orthorhombic GePd2Si [C222, #21] by BLYP (remark: doubtful: it includes the strain energy of another functional's geometry) → formation energy 0.0 eV per atom
Ca2AgGe [Amm2] by GGA-PBEsol → formation energy -0.5 eV per atom
WPbO4 [Pnna] by LDA → formation energy -2.3 eV per atom [measured: WPbO4 (I41/a): formation enthalpy -1122 kJ/mol (298 K)]
monoclinic NiSi4TiZr2 [Pm, #6] by LDA (remark: doubtful: it includes the strain energy of another functional's geometry) → formation energy -0.6 eV per atom
trigonal CSi2Sn5 [P3m1, #156] by GGA-PBEsol → formation energy 0.6 eV per atom
Cs6O2ICl [P-6m2] by LDA → formation energy -1.5 eV per atom
hexagonal MnSiTa [P-62m, #189] by GGA-PBEsol → formation energy -0.6 eV per atom
orthorhombic N2NbTi [Pmm2, #25] by rSCAN → formation energy -1.5 eV per atom